Simulation summary

| compound | space group | functional | remark | energy relative to the composition-weighted average of MgZn4Te5 and MgCd4Te5 in their I-4 forms [meV per atom] |
|---|---|---|---|---|
| triclinic ordered Mg0.2Zn0.4Cd0.4Te | P1, #1 | DFT (LDA) | doubtful: it includes the strain energy of another functional's geometry | 1.526 |